Relaxed structures from a DFT study of the aqueous cleavage of the Si-O bond of Si(OH)2F-OH by water; 3 further explicit waters

They can include metastable forms and fragments. Learned potentials proposed many of the starting structures.

The reactants' complex (1 F, 11 H, 7 O and 1 Si atoms, singlet), relaxed in B3LYP-D4 in a continuum of water:
20
pbc="F F F"
O 0.036 -0.506 1.838
Si -0.293 1.074 1.659
O 1.01 2.035 1.681
F -1.105 1.507 2.986
O -1.201 1.379 0.348
O -2.746 -0.597 -0.729
O -0.323 -1.861 -0.452
O 2.818 1.409 -0.167
O 1.422 -0.217 -1.843
H -0.052 -1.095 1.043
H 1.722 1.838 1.007
H -1.811 0.69 -0.013
H -3.114 -0.402 -1.606
H -3.498 -0.908 -0.199
H -0.306 -2.829 -0.507
H -1.248 -1.584 -0.652
H 3.546 0.899 0.22
H 2.356 0.779 -0.778
H 1.957 -0.749 -2.451
H 0.831 -0.861 -1.386

The products' complex (1 F, 11 H, 7 O and 1 Si atoms, singlet), relaxed in B3LYP-D4 in a continuum of water:
20
pbc="F F F"
O 0.601 2.015 0.754
Si -0.022 2.012 -0.747
O -1.606 1.663 -0.774
F 0.08 3.538 -1.256
O -2.395 -0.373 0.742
O 1.936 -0.219 1.529
O -0.086 -1.832 0.574
O 0.858 1.139 -1.793
O 0.152 -1.403 -2.125
H 1.126 1.231 1.054
H -1.938 0.923 -0.19
H -2.557 -0.113 1.661
H 2.128 -0.27 2.48
H -0.037 -2.725 0.946
H -1.591 -0.948 0.771
H 0.669 -1.331 0.967
H 2.793 -0.347 1.09
H 0.586 0.193 -1.972
H 0.028 -1.664 -1.18
H -0.725 -1.49 -2.529

An intermediate (1 F, 11 H, 7 O and 1 Si atoms, singlet), relaxed in B3LYP-D4 in a continuum of water:
20
pbc="F F F"
O -2.495 -0.299 0.963
Si -1.715 -0.159 -0.499
O -2.026 1.108 -1.528
F -2.817 -1.149 -1.321
O -0.421 -1.175 -0.834
O -0.495 0.949 0.443
O 1.731 1.65 -0.788
O 0.826 -0.284 2.367
O 2.152 -0.949 0.034
H -3.273 -0.875 0.938
H -1.602 1.953 -1.322
H -0.657 -1.953 -1.36
H -0.084 0.525 1.259
H 0.292 1.288 -0.086
H 1.664 1.74 -1.751
H 2.125 0.76 -0.635
H 1.306 0.308 2.966
H 1.495 -0.603 1.718
H 2.735 -1.676 -0.23
H 1.258 -1.158 -0.337

An intermediate (1 F, 11 H, 7 O and 1 Si atoms, singlet), relaxed in B3LYP-D4 in a continuum of water:
20
pbc="F F F"
O 0.331 -1.688 0.546
Si 0.176 -0.307 1.509
O -0.724 -0.396 2.919
F 1.622 -0.742 2.376
O -1.276 0.195 0.623
O 0.738 2.338 -1.439
O -1.146 0.594 -1.803
O 0.102 -1.65 -2.169
O 0.916 1.119 0.994
H 1.085 -2.242 0.797
H 1.828 1.2 1.307
H -2.067 -0.317 0.847
H -0.211 -0.691 3.685
H -0.444 1.327 -1.829
H -0.688 -0.259 -2.111
H -1.263 0.423 -0.735
H 0.19 -1.767 -1.187
H -0.449 -2.388 -2.472
H 0.44 3.256 -1.346
H 0.838 1.994 -0.514

An intermediate (1 F, 11 H, 7 O and 1 Si atoms, singlet), relaxed in B3LYP-D4 in a continuum of water:
20
pbc="F F F"
O 1.075 -0.928 0.259
Si 1.077 0.409 1.274
O 0.061 0.41 2.592
F 2.411 -0.169 2.171
O -0.384 1.074 0.321
O -2.505 -0.474 0.11
O -0.074 1.175 -2.294
O -0.709 -1.459 -1.735
O 1.874 1.782 0.776
H 1.766 -1.578 0.453
H 2.797 1.826 1.066
H -1.22 0.515 0.365
H 0.468 0.066 3.4
H -0.346 0.233 -2.38
H -0.759 1.686 -2.751
H -0.23 1.229 -0.661
H -0.575 -2.303 -2.191
H -0.004 -1.4 -1.043
H -2.059 -1.015 -0.582
H -2.664 -1.081 0.849
